Calculated properties

With HSE06+D3(BJ), we obtain for rhombohedral indium monoselenide (biaxially strained by -3% in the (0001) plane, cell otherwise fixed) a calculated energy gap of 1.64 eV. Experiment gives unstrained InSe (γ, R3m) a band gap of 1.25 eV (single crystal, 298 K, PL peak energy, exfoliated multilayer flake about 20 nm thick, photoluminescence). Calculations on tetragonal InScAl2Sb4 (space group I-4) (lattice parameters set to InGaAl2Sb4 values) with GGA-PBEsol (remark: without LO-TO splitting) yield a highest-frequency Γ mode without LO–TO splitting of 323 cm^-1. Calculations on rhombohedral LaPt2Al (space group R-3m) with mBEEF yield a DOS near E_F (about ±0.2 eV) of 0.541 states/eV per atom and a mean Fermi speed of 5.420 10⁵ m/s. With GGA-PBEsol, we obtain for orthorhombic SrZn2O3 (space group Immm) an E_f of -1.89 eV/atom.